Computed values

formula	space group	theory	remark	result
Ti4RhAu	P4/mmm	DFT-r2SCAN	metallic, and in good metals electrons carry most of the heat	B/G 2.27; longitudinal wave speed cL 5.44 km/s; speed of sound (transverse waves) 2.86 km/s; Debye sound velocity vD 3.20 km/s; Debye temperature 377 K; lower limit of lattice thermal conductivity 0.97 W/m-K
CaPdSb	Pnma	DFT-r2SCAN	-	mean Bader effective charge QB of Ca 1.40 e; mean Bader effective charge QB of Pd -0.82 e; mean Bader effective charge QB of Sb -0.58 e
TlAc3O6	Cmc21	DFT-r2SCAN	-	mean Bader atomic volume of thallium 20.7 Å³; mean Bader atomic volume of actinium 22.2 Å³; mean Bader atomic volume of oxygen 16.0 Å³
Na2In2SeS3	C2	r2SCAN+rVV10	-	shear modulus 7.9 GPa; Young's modulus 21.5 GPa; Poisson's ratio 0.37; mass density 3.53 g/cm³; bulk modulus of elasticity 19.8 GPa; universal elastic anisotropy index 8.2